DFT results

rev-vdW-DF2//r²SCAN+rVV10 gives the etch step (*O)SiF3 + H2S(g) → *OH + SiF3(SH)(g) (H2S breaking the last Si-O back bond; once the site has reacted with 2 HF) on amorphous SiO2 with a surface OH concentration of 4.1 × 10¹⁴ cm⁻² (at the Si atom initially coordinated to three F at 1.56, 1.57 and 1.57 Å and one O at 1.60 Å, breaking the 1.60 Å bond, 1.45 nm² supercell) (remark: r2SCAN+rVV10 missed its lab check on barriers; one patch of a glass that a learned potential made; one site of one small amorphous model; the surface is metastable, as it has a lower form) an activation energy from the adsorbed state of 1.42 eV, a saddle-point energy relative to the separated-reactant asymptote of 1.00 eV and a transition-state energy relative to the adsorbed products of 0.67 eV.

optB88-vdW//rev-vdW-DF2 predicts that the elementary step cyclo[CH(SiI2)CHCHCHCH]_ads → cyclo[CH(SiI)CHCHCHCH]_ads + I_ads at the Si-terminated NiSi2(111) surface (remark: the same calculation in rev-vdW-DF2 missed its lab check) has a barrier height from the adsorbed reactant to the transition state of 0.54 eV.

r²SCAN with HSE06 band edges + a hydrogenic model with r²SCAN's band mass gives interstitial Ag in wurtzite ZnO (P63mc) (remark: a lower state may be missing; less sure for a partly filled d or f shell; the host's gap may be too narrow) a (+/0) thermodynamic transition level above the valence band edge of 2.51 eV and a donor ionization energy (+/0) of 0.03 eV.

PBEsol on rescaled r²SCAN geometries predicts that hexagonal MoP (P-6m2, no. 187) (remark: not checked against measurements) has an area-normalized bulk ballistic conductance G_bal/A along [0001] at room temperature of 0.758 ×10¹⁵ S/m².

binary-encounter-Bethe (BEB) theory on Hartree-Fock orbitals with an ωB97M-V threshold predicts that gaseous HfCl2 (name: hafnium dichloride) (remark: not checked against measurements; Hartree-Fock's electronic state may differ from DFT's) has a total electron ionization cross section at 10 eV of 0.452 Å², a total electron ionization cross section at 12 eV of 0.947 Å², a total electron ionization cross section at 15 eV of 2.45 Å², a total electron ionization cross section at 20 eV of 5.28 Å², a total electron ionization cross section at 30 eV of 8.49 Å² and a total electron ionization cross section at 50 eV of 10.7 Å².

transition-state theory on optB88-vdW//r²SCAN+rVV10 gives the reaction MoCl5 → MoCl4* + Cl* at a full inhibitor layer of benzenethiol (bound by PhSH → C6H5* + S* + ½ H2; 2.0 per nm²), less one molecule per cell, on clean Mo(110) (A = 1.54 nm², P = 10 Pa) (remark: not checked against measurements; from a constrained structure, not a true saddle; with estimated vibrations) an Arrhenius activation energy for reaction from the adsorbed state (400 °C) of 0.04 eV, a log10 of the rate constant from the adsorbed state in s⁻¹ at 400 °C of 12.9 and a log10 of the one-way (forward) rate per site in s⁻¹ at 400 °C, with no reverse reaction of 4.1.

scalar-relativistic r²SCAN gives an isolated system of one neutral oxygen atom and one neutral osmium atom (unrestricted formalism, lowest electronic state obtained) a net number of unpaired electrons at 0.5 Å of 2, a net number of unpaired electrons at 0.6 Å of 2, a net number of unpaired electrons at 0.7 Å of 0.00, a net number of unpaired electrons at 0.8 Å of 0.00, a net number of unpaired electrons at 0.9 Å of 0.00 and a net number of unpaired electrons at 1 Å of 0.00.

r²SCAN + T-matrix and Boltzmann transport predicts that Fe at an interstitial site (Fe_i) in monoclinic Ga2O3 (1 × 10^20 defects per cm^3, each with charge +1 and 3 unpaired electrons, no scattering by free carriers, mean over crystal directions) (remark: this method missed its lab check on dopants that give free carriers; the defect's scattering is probably a little low; leaves out scattering by the defect's spin or reorientation; rough, as an atom is too loosely held to be harmonic) has a lattice thermal conductivity at room temperature with a boundary scattering length of 20 nm of 5.19 W/mK, a lattice thermal conductivity at room temperature with a boundary scattering length of 100 nm of 7.95 W/mK and a lattice thermal conductivity at room temperature with a boundary scattering length of 1000 nm of 11.5 W/mK.

rev-vdW-DF2//r²SCAN+rVV10 predicts that the initially bare bixbyite In2O3(111) surface at hydrogen coverage of 20.3 atoms nm⁻² (1.78 nm² supercell) (remark: a rebuilt layer, which a real surface needn't reach; electrons probably enter the slab's conduction band, so it's sensitive to the cell and method) has a modification-induced vacuum level shift, measured against the potential deep inside the slab of -1.05 eV.

ωB97M-V//r²SCAN+rVV10 predicts that the reaction AlBr2* + F* + SiBr4(g) → AlBr3* + SiFBr3(g) at a top Al atom (originally bonded to 5 F) on five-coordinate site of α-AlF3(01-12) (1.92 nm² supercell) (remark: not checked against measurements; a state may be metastable) has a ligand-uptake reaction energy of 1.29 eV.

RPBE//rev-vdW-DF2 gives Mo(HCl)NCl4 on β-Mo2N(001) with both Mo and N atoms in the terminating layer (remark: the same calculation in rev-vdW-DF2 missed its lab check) an E_form using solid Mo and HCl, NH3 and H2 gases as references of -3.13 eV.

r²SCAN+rVV10 predicts that t-BaTiO3(001) (space group P4mm) between Rh-terminated RhAl(001) electrodes in short circuit (16 cation planes thick, ending in TiO2 below and BaO above, CsCl-type RhAl strained to fit the film, abrupt single-domain model, polarized toward the top interface, planes counted from the interface that the polarization points away from) (remark: not checked against measurements; the electrode is strained by up to 5.7%) has an out-of-plane polar offset Δz(cation–anion) at cation plane 1 of 0.11 angstrom, an out-of-plane polar offset Δz(cation–anion) at cation plane 2 of 0.12 angstrom, an out-of-plane polar offset Δz(cation–anion) at cation plane 3 of 0.15 angstrom, an out-of-plane polar offset Δz(cation–anion) at cation plane 4 of 0.13 angstrom, an out-of-plane polar offset Δz(cation–anion) at cation plane 5 of 0.15 angstrom and an out-of-plane polar offset Δz(cation–anion) at cation plane 6 of 0.13 angstrom.